DFT results

| Compound | Space group | Functional | Density [g/cm³] | Energy above the convex hull of competing phases [meV/atom] | E_coh [eV/atom] |
|---|---|---|---|---|---|
| KCO2N5 | P21/c | r2SCAN | 2.01 | 636 | 4.37 |